RPBE gives a single gold adatom on cobalt (0001) subjected to 1.5% in-plane biaxial compression a d_min(adatom–Co) at the saddle point of the lowest-energy hopping path of 2.54 angstrom, a hTS of the easiest hop (zero at the clean surface's outermost atom) of 2.18 angstrom, a Bader partial charge at the lowest-barrier hop's transition state of -0.31 e and an adatom local spin magnetic moment, magnitude, by Hirshfeld analysis at the saddle of the minimum-barrier hop of 0.09 μB.